Within optB86b-vdW on r2SCAN geometries, solute Si atoms in hexagonal TaN (tantalum(III) nitride) in P6̄2m (chemical potentials bounded by the elemental phases or spontaneous vacancy formation, competing compounds not considered) (remark: not checked against measurements; may not be converged with the cell's size; this route is in doubt) is found to have an equilibrium activation energy of diffusion as an interstitial, from its most stable site (Ta-rich) of 6.91 eV and an equilibrium activation energy of diffusion as an interstitial, from its most stable site (N-rich) of 9.59 eV. Within RPBE on rescaled r2SCAN geometries, B trapped at a vacancy of Si in ZrSi2 in Cmcm (the lowest of the inequivalent Si sites, B next to 2 Si, including the vacancy's formation, B taken from α-rhombohedral B, removed Si referred to the pure element) (remark: not checked against measurements) is found to have a solution energy (without zero-point energy) of 0.39 eV. the P-4m2 phase of InAlP₂ with silicon substituted for 6.25% of its indium atoms (6.8×10²⁰ dopants per cm³) (neutral dopants arranged periodically in an ordered alloy, fixed undoped r2SCAN cell, without spin-orbit interaction) was studied in TASK on r2SCAN geometries (remark: not checked against measurements), where its energy of the conduction valley at 0.21 of the way from Γ to Z relative to the band edge (undoped host) equals 0.108 eV, its change on doping in the energy of the conduction valley at 0.21 of the way from Γ to Z relative to the band edge equals 0.001 eV, its energy of the conduction valley at R relative to the band edge (undoped host) equals 0.103 eV and its change on doping in the energy of the conduction valley at R relative to the band edge equals -0.070 eV. Within PBE0-D3(BJ)/SMD//B3LYP-D4, the aqueous cleavage of the Si-O bond of Si(OSiH3)(OH)F-OSiH3 (a cluster model of SiO2) by H3PO4 (3 further explicit waters, etchant at 1 mol/L, associative path) (remark: this method missed its lab check; a structure keeps a stray imaginary mode) is found to have a Gibbs energy of the first intermediate relative to the separated reactants (adduct, 25 °C) of 30.4 kJ/mol. Within r2SCAN+rVV10, wurtzite GaN alloyed with Mg and Si at 16.7% and 16.7% of the cation sites, respectively (ε = 0% (biaxial), (0001) film, Ga₃₂Mg₈Si₈N₄₈ SQS supercell, collective wurtzite-to-wurtzite inversion via the layered-hexagonal geometry) is found to have a mean travel of the anions relative to the cations of 1.250 Å and an effective charge of an anion over its travel of -2.99 e. The ligand transfer F* + SOCl2 → Cl* + SOFCl, which hands Cl to a top Al atom (originally bonded to 4 F and 2 O) on amorphous AlOF (A = 1.39 nm² per surface cell) was studied in r2SCAN+rVV10 (remark: one site of one small amorphous model; the starting site has a lower form), where its length of the new Cl-Al bond in the product equals 2.60 Å. An O atom (bonded to 3 Ga; 2.63 Å from the defect) at an O vacancy holding one H (charge -1; as H on metal; the missing O was bonded to 1 In, 2 Ga and 1 Zn; nearest metals Zn at 1.9 Å, Ga at 1.9 Å, In at 2.5 Å, Ga at 2.9 Å and Ga at 3.1 Å) in amorphous InGaZnO₄ was studied in HSE06 on r2SCAN geometries (remark: such values missed their lab check; a learned potential made the glass; it may ionize in a larger cell; metals trap two of the electrons, and in HSE06 such forms are almost never as stable as charge +1; includes a lasting rearrangement of the glass), where its quadrupole coupling C_Q of ¹⁷O equals 5.72 MHz. Within r2SCAN, an O atom (bonded to 3 In; 3.97 Å from the defect) at an O vacancy (charge +2; the missing O was bonded to 3 In and 1 Zn; nearest metals Zn at 1.3 Å, In at 2.3 Å, In at 2.4 Å, In at 2.9 Å and Zn at 3.2 Å) in amorphous In-Zn oxide (In:Zn = 5:1) (remark: such values missed their lab check; a learned potential made the glass; includes a lasting rearrangement of the glass) is found to have a quadrupole coupling C_Q of ¹⁷O of 4.94 MHz and a field-gradient asymmetry η of 0.46. B on Si's site with added H near the interface of pseudomorphic Si0.75Ge0.25 on Si(001) (at a depth of 7.5 Å in the Si from interface 1) was studied in HSE06 (remark: one site in one model; the passivant doesn't stay bonded at the defect; this method missed its lab check), where its isotropic H-1 hyperfine coupling of the atom with the most spin (charge state -1) equals 517.5 MHz. A C atom (bonded to H, 2 C and Co, and to Si of the surface) of intact adsorbed CoCp(CO)2 on bare, unpassivated NiSi(010) (space group No. 62, Pnma setting, b shortest) (0.89 nm⁻² coverage) was studied in RPBE ΔSCF on r2SCAN+rVV10 geometries (remark: not checked against measurements; the thin slab distorts; the surface is metastable, as it has a lower form; partly dissociated, with a bond stretched by over 18%), where its core-level C 1s binding-energy shift (relative to C bonded to H, 2 C and Co in gaseous CoCp(CO)2, after adding the adsorbate-free surface's work function) equals -2.29 eV. Within PBEsol on HSE06 geometries, a scandium atom occupying an aluminum lattice site paired with a magnesium atom occupying an aluminum lattice site in 2H-aluminium nitride (charge 0, spin 1/2, about Cs symmetry, nucleus: Mg with 4 N at 1.99 to 2.21 Å, part of the defect, 2.21 Å from the atom with the most spin) (remark: the isotropic part lacks core polarization) is found to have an isotropic ²⁵Mg hyperfine coupling a of 3.96 MHz and an axial ²⁵Mg hyperfine coupling b (A∥ = a + 2b) of -1.11 MHz. Within optB88-vdW on rev-vdW-DF2 geometries, an ordered monolayer of the alcohol C18H38O (R-OH → RO* + H*, R = octadecyl, H* on a surface anion) on bare w-ZnO(101̄0) (remark: this kind of calculation missed its lab check; at one density or more, protons moved, so the layer isn't quite the equation's product) is found to have a packing density with the lowest energy per molecule (out of 2.98, 3.98 and 4.47) of 4.47 molecules/nm².